Formula & Symmetry & System & Functional & Remark & Calculated band gap [eV] & experiment \\
\hline
K$_{2}$Au$_{2}$SeS$_{5}$ & C2 & - & revM11 & - & 7.42 & - \\
Au3Bi3Te5Se & Cm & - & HSE06 & doubtful: the cells may differ in a second way, such as a distortion that only some of them made, so their differences needn't come from the stated change & 0.54 & - \\
MgHgZn$_{2}$TeSe$_{3}$ & Cm & Cm-ordered, unlike-pair fraction 67% & HSE12s & - & 1.85 & - \\
AgCuHgGeTe$_{4}$ & C2 & I$\bar{4}$ ordered phase & N12 & - & 0.00 & - \\
C6Cl2N2S4 & P21/c & +2.4% biaxial strain in the (001) plane, other dimensions held & HSE06+D3 & - & 1.57 & - \\
MgGa$_{2}$Se$_{2}$S$_{2}$ & C2 & in the MgAl$_{2}$Se$_{2}$S$_{2}$ lattice & DD-r²SCANH & - & 3.11 & - \\
chalcopyrite CuAlS$_{2}$ & - & +2% biaxial strain parallel to (110), zero out-of-plane strain & r2SCAN & - & 2.09 & unstrained CuAlS2 (chalcopyrite, I-42d): band gap = 3.35 eV \\
K$_{2}$CaTa$_{2}$O$_{7}$ & I4/mmm & - & r2SCAN & - & 2.59 & - \\